Computed values

We ran DFT-r2SCAN on AuV4C2S (P-6m2, hexagonal) and found that its compression modulus is 204 GPa.
We ran DFT-r2SCAN on Y2ScS3 (P-3m1) and found that its compression modulus is 101 GPa.
When GaZr4C2Sb (P-6m2, hexagonal) is calculated with DFT-r2SCAN, the compression modulus is 137 GPa.
We ran r2SCAN+rVV10 on Bi2La3Sb (Immm, orthorhombic) and found that its compression modulus is 54 GPa.
When VRh6Ir (P4/mmm) is calculated with DFT-r2SCAN, the compression modulus is 292 GPa.
We ran r2SCAN+rVV10 on MoCuTeO6 (P21212, orthorhombic) and found that its compression modulus is 66 GPa.
When Ta3HfLaO11 (C2, monoclinic) is calculated with DFT-r2SCAN, the compression modulus is 178 GPa.
When Cu4La3 (Cmcm, orthorhombic) is calculated with DFT-r2SCAN, the compression modulus is 62 GPa.
We ran DFT-r2SCAN on CrRh2Ge (I4/mmm, tetragonal) and found that its compression modulus is 213 GPa.
When AuSr8As5 (I-4, tetragonal) is calculated with r2SCAN+rVV10, the compression modulus is 39 GPa.
We ran DFT-r2SCAN on RuScAs (P-62m, hexagonal) and found that its compression modulus is 168 GPa.
When Gd2LiCsO4 (Cmcm, orthorhombic) is calculated with DFT-r2SCAN, the compression modulus is 93 GPa.
We ran DFT-r2SCAN on LaPtAl3 (I4mm) and found that its compression modulus is 98 GPa.
When RhCr3As4 (P2/m, monoclinic) is calculated with DFT-r2SCAN, the compression modulus is 114 GPa.
We ran DFT-r2SCAN on AlFeZr4 (P4/mcc, tetragonal) and found that its compression modulus is 105 GPa.
We ran r2SCAN+U on Cu2NiO4 (I41/a) and found that its compression modulus is 148 GPa.
When ZnRh3Cr2 (Pmmm, orthorhombic) is calculated with DFT-r2SCAN, the compression modulus is 191 GPa.
When C16H16CdN6O8 (P-1, triclinic) is calculated with r2SCAN+rVV10, the compression modulus is 27 GPa.
We ran DFT-r2SCAN on SnPt2La (P63/mmc, hexagonal) and found that its compression modulus is 106 GPa.
We ran DFT-r2SCAN on IrTiLa (P4/nmm, tetragonal) and found that its compression modulus is 102 GPa.
When Sr3Li2 (P42/mnm, tetragonal) is calculated with DFT-r2SCAN, the compression modulus is 13 GPa.
When PdTi3N (I4/mcm, tetragonal) is calculated with DFT-r2SCAN, the compression modulus is 195 GPa.
When AlGaLa6 (I4/mmm, tetragonal) is calculated with DFT-r2SCAN, the compression modulus is 34 GPa.
When Cr2Mg3Si3O12 garnet is calculated with r2SCAN+U, the compression modulus is 164 GPa.